DFT results

- tetragonal CeVO4 (cerium vanadate) (I4_1/amd), +0.8% (100) biaxial strain: DFT (PBE) largest single-site spin moment (m_max) 0.785 Bohr magnetons, strain energy 1.322 meV atom⁻¹, average in-plane normal stress (+ tensile, − compressive) 2.065 GPa
- hexagonal LaScO3 (lanthanum scandate) (P6_3/mmc), +3% strain along the [0001] axis, no transverse cell relaxation: MACE-MPA-0 (machine-learned potential) strain energy 8.276 meV atom⁻¹, σ (uniaxial, tension positive) 5.553 GPa